Simulation summary

[hybrid DFT (HSE06)] Ba2GeSe4 [P21/m], Ge-site Sn, 1 out of 4: calculated widest gap in the density of states around E_F = 2.389 eV, calculated energy separation between the highest filled and lowest empty states = 2.389 eV
[HSEsol] CsAgSnCl6 [P312], (11-20) surface, slab thickness = 13.6 Å (remark: doubtful: it includes the strain energy of another functional's geometry): surface energy = 0.18 J/m²
[SG4] Y3Sc7 [C2/m] (remark: doubtful: it includes the strain energy of another functional's geometry): heat of formation = 0.07 eV atom⁻¹
[hybrid DFT (HSE06)] MgPd3P, (010)-cut slab, approximately 8 Å thick, indexed in the unit cell of the ordered structure: workfunction = 4.52 eV
[DFT (PBEsol)] Cu2PSe4 [I-42m], (101) surface, slab thickness = 4.8 Å: calculated E_gap = 0.00 eV
[rVV10] TiGeTe4 [Cmc21]: mean atomic volume = 29.3 Å3/atom
[DFT (r2SCAN)] Zr2Ag3 [P4/nmm], (100) surface, slab thickness = 7.0 Å: surface energy = 1.72 J/m²
[BLYP] PdAuO2 [P63/mmc], Au-site In, 1 out of 8: average DOS within approximately ±0.4 eV of the Fermi level = 0.567 states/eV per atom
[PBEsol+U] PrTiGe [P4/nmm], (100) surface, 4.0 Å film: calculated E_gap = 0.00 eV
[DFT (PBEsol)] Rb2ZrCl4Br2 [I4/m] (remark: doubtful): average electron effective mass = 1.81 mₑ
[hybrid DFT (HSE06)] LiCNS [Pnma], neutral S vacancy, 32-atom supercell: calculated widest gap in the density of states around E_F = 4.720 eV, calculated energy separation between the highest filled and lowest empty states = 4.720 eV
[PET-OMat-S (machine-learned potential)] LaAuAl2 [C2/m]: mean atomic volume = 22.7 Å3/atom
[PBEsol+U+SOC] CrAlSe3 [P21/m]: hole effective mass (harmonic mean over directions) = 0.542 mₑ, maximum spin magnetic moment on a single atom = 3.261 μ_B, magnitude of the largest atomic orbital magnetic moment = 0.008 μ_B
[DFT (PBEsol)] LaSF [P63/mmc], neutral S vacancy, supercell size: 24 atoms, reference: pure elements: E_form = 4.53 eV
[hybrid DFT (HSE06)] Nb6VPd [I4/mmm], (100) surface, slab thickness = 9.1 Å: average DOS within approximately ±0.2 eV of the Fermi level = 0.739 states/eV per atom
[PET-OMAD-S (machine-learned potential)] ordered Hg0.5Zn0.5S0.5Se0.5 [Pm], neutral S-on-Se antisite (next to 3 Hg and 1 Zn), supercell size: 32 atoms, reference: pure elements: E_form = -0.16 eV